Calculated properties

| compound | case | theory | remark | result |
|---|---|---|---|---|
| α-cristobalite SiO2(101) surface with 4.9 single silanol groups per nm² | band of the O-H stretch of hydrogen-bonded OH bonded to Si (2 modes per cell) at the reacting site after the step O-MoCl4* + N2H4 → O-MoCl3(NHNH2)* + HCl (earlier: MoCl5 binds at O-H and loses Cl as HCl), supercell cross-section 1.6 nm² | r2SCAN+rVV10 | the product may have lower forms | average bond length for the stretching mode 0.973 angstrom; longitudinal interatomic force constant (Cartesian IFC) of the bond 44.0 eV/Å²; H···Cl hydrogen-bond length 2.28 angstrom |
| β-Si3N4(0001) surface terminated with 6.0 NH2 and 6.0 NH per nm² | band of the N-H stretch of weakly hydrogen-bonded NH bonded to two Si (one mode per cell) at the reacting site after the step N-HfCl3* + N2H4 → N-HfCl2(NHNH2)* + HCl (earlier: HfCl4 binds at N-H and loses Cl as HCl), supercell cross-section 1.5 nm² | r2SCAN+rVV10 | the product may have lower forms | average bond length for the stretching mode 1.019 angstrom; longitudinal interatomic force constant (Cartesian IFC) of the bond 39.1 eV/Å²; H···Cl hydrogen-bond length 2.67 angstrom |
| amorphous InGaZnO4 with 6.9 OH per nm² | band of the Si-O stretch of O bonded to Ga and Si (mixed with the Ga-O stretch of O bonded to Ga and Si; one mode per cell) at the reacting site after the step O-H* + SiH3(NiPr2) → O-SiH3* + HNiPr2, 1.2 nm² cell | rev-vdW-DF2 | one small patch, and a learned potential made the glass; the product may have lower forms | average bond length for the stretching mode 1.639 angstrom |
| otherwise H-covered Ge(110) | band of the Ge-H stretch of GeH bonded to three Ge (2 modes per cell) beside the reacting site before the step B2H6(g) → BH3* + BH3(g) (at two bonded surface atoms (bare Ge and bare Ge)), 1.4 nm² cell | DFT-PBEsol | - | average bond length for the stretching mode 1.555 angstrom |
| otherwise hydrogen-terminated Si(110) surface | band of the antisymmetric B-H stretch of BH2 bonded to Ge (one mode per cell) at the reacting site after the step BH3(g) → BH2* + H* (at two bonded surface atoms (bare Ge and bare Ge)), supercell cross-section 1.3 nm² | rev-vdW-DF2 | the product may have lower forms | average bond length for the stretching mode 1.198 angstrom |
| hydroxylated α-Al2O3(0001), with 15.3 bridging OH per nm² | band of the Al-O stretch of OH bonded to two Al and Hf (mixed with the Hf-O stretch of OH bonded to Hf; one mode per cell) at the reacting site after the step O-HfCl3* + H2O → O-HfCl2(OH)* + HCl (earlier: HfCl4 binds at O-H and loses Cl as HCl), 1.4 nm² cell | DFT-PBEsol | the product may have lower forms | average bond length for the stretching mode 1.864 angstrom |